Computed values

With LAK on r2SCAN geometries, we obtain for an O atom (bonded to 1 In and 2 Ga; 3.16 Å from the defect) at an O vacancy (charge +2; the missing O was bonded to 2 Ga and 1 Zn; nearest metals Ga at 2.2 Å, Zn at 2.3 Å, Ga at 2.6 Å, Zn at 3.0 Å and Ga at 3.3 Å) in low-density amorphous InGaZnO$_{4}$ (5.24 g/cm³) (remark: such values missed their lab check; a learned potential made the glass; the structure isn't a minimum in HSE06; includes a lasting rearrangement of the glass) a ¹⁷O NMR quadrupolar coupling parameter C_Q of 6.03 MHz.